At the HSE06 level, oxygen vacancy with incorporated nitrogen near the interface between amorphous Al2O3 and the amorphous InGaZnO4 beneath it (2.0 Å from interface 2 on the amorphous Al2O3 side) (remark: one site in one model; shallow levels aren't counted; the passivant doesn't stay bonded at the defect; includes a wider rearrangement of the stack; a more oxidized form may be more stable; a charge that is stable in HSE06 wasn't tried in r2SCAN; its depth differs with its charge) shows a thermodynamically stable charge state with E_F at the valence band maximum of amorphous InGaZnO4 of 5 e.

According to TASK, a Si vacancy with added 3 H near the interface of amorphous SiO2 on amorphous InGaZnO4 (1.8 Å into the amorphous SiO2 from interface 1) (remark: one site in one model; shallow levels aren't counted; includes a wider rearrangement of the stack) has a thermodynamically stable charge state with E_F at the valence band maximum of amorphous InGaZnO4 of 3 e and a q(E_F = E_CBM), a-InGaZnO4 of -1 e.

At the HISS level, Cu_Ga point defect close to the interface of amorphous HfO2 on amorphous InGaZnO4 (3.1 Å from interface 1 on the amorphous InGaZnO4 side) (remark: one site in one model; shallow levels aren't counted) shows a thermodynamically stable charge state with E_F at the valence band maximum of amorphous InGaZnO4 of 0.00 e and a q(E_F = E_CBM), a-InGaZnO4 of -1 e.